{"compound": "V_O near the interfaces of SiO₂ on polar-terminated Al₀.₂₅Ga₀.₇₅N", "system": "3.0 Å into the amorphous SiO2 from interface 1, the metal face, (0001), of Al0.25Ga0.75N against SiO2, total charge 0, reaction: Si-Si + H2O → Si-OH + H-Si", "method": "DFT-HSE06", "remark": "one path at one site in one model; may include a change elsewhere in the stack; not checked against measurements", "final-state energy relative to the isolated neutral site and gas-phase H₂O [eV]": -0.57}